DFT results

| Formula | Symmetry | Case | Method | Remark | Result | lab value |
|---|---|---|---|---|---|---|
| GaSn$_2$CuO$_4$ | C2/m, No. 12 | (100) surface, 16.9 Å slab | DFT (LDA) | - | E$_{vac}$ − E$_{VBM}$ 4.80 eV | - |
| InTi$_3$O | Cmcm, No. 63 | - | DFT (r2SCAN) | - | volume 14.9 Å^3/atom | - |
| Zr2Ti2C3 | C2/m | (010) surface, 6.5 Å film | DFT (r2SCAN) | - | γ$_{surf}$ 3.07 J/m^2 | - |
| LaTa3O9 | Pnma | neutral Ta-on-La antisite, 52-atom cell | RS-DDH | doubtful: the moment doesn't fit the electron count, so bands are partly filled on this k-mesh | calculated largest gap near E$_F$ 2.551 eV; calculated energy gap between occupied and unoccupied states 0.000 eV; total magnetization of the cell 1 Bohr magnetons; highest spin magnetic moment among all atomic sites 0.498 Bohr magnetons | undoped LaTa3O9 (perovskite): band gap 3.87 eV |
| Al$_2$InAsSb$_2$ | Imm2, No. 44 | (010) surface, 19.4 Å slab | WC | - | γ$_{surf}$ 0.65 J/m^2 | - |
| Po$_2$Bi$_2$Se | R-3m, No. 166 | - | DFT (LDA) | doubtful: the k-points may have missed a band edge, or a crossing of bands | calculated energy gap between occupied and unoccupied states 0.121 eV | - |
| TiTa$_3$Nb$_2$Hf$_2$C$_8$ | P1, No. 1 | - | HSE12+SOC | doubtful: it includes the strain energy of another functional's geometry | mixing enthalpy with respect to C2/m HfNbTi$_2$C$_4$ and C2/m HfNbTa$_2$C$_4$ -10.68 meV per atom | - |
| CoPd3Ni4 | I4/mmm | (100) surface, 9.2 Å film | DFT (r2SCAN) | - | calculated band gap 0.00 eV | - |